Computed values

MoPdSi (molybdenum palladium silicide) (F4̄3m) by DFT (PBE) → crystallographic density Dx 7.372 g/cm³, average nearest-neighbour interatomic distance 2.564 angstrom, lattice parameter a 5.922 angstrom, average Pd-site bond length (8 nearest neighbors) 2.564 angstrom
PdIr2Si3 (P4mm) by DFT-LDA → crystallographic density Dx 11.68 g/cm³, average nearest-neighbour interatomic distance 2.419 angstrom, lattice parameter a 3.279 angstrom, length of lattice vector c 15.22 angstrom, average Ir-site bond length (10 nearest neighbors) 2.679 angstrom
chalcopyrite-type SnZnSb₂ by DFT (r2SCAN) → softest optical mode frequency at q = 0 (negative if unstable) 49.10 cm-1
NbTa₂SbO₁₀ (Pm) by DFT (PBE) → lattice parameter a 3.893 angstrom, b 3.877 angstrom, length of lattice vector c 13.13 angstrom, crystallographic density Dx 6.171 g/cm³, average nearest-neighbour interatomic distance 1.920 angstrom, cell angle beta (conventional cell) 90.04 deg
InAuSb₂ (indium gold antimonide) (P4̄m2) by SevenNet-l3i5 (machine-learned potential) (remark: without LO-TO splitting) → top zone-centre optical mode 154 cm-1
CaMnSe₂ (calcium manganese selenide) (I4₁/amd) by DFT-LDA (remark: doubtful: it includes the strain energy of another functional's geometry) → E_f -0.97 eV atom⁻¹
NiPdSi (nickel palladium silicide) (F4̄3m), keeping the PtPdSi lattice by DFT (PBE) → net spin moment 0.00 μB/atom
CrAsS₄, two-dimensional crystal, biaxially strained in plane by +0.75% by MACE-MPA-0 (machine-learned potential) (remark: not the ground state) → strain energy Es 0.828 meV/atom, mean in-plane stress (σxx + σyy)/2 (negative in compression) 0.506 N/m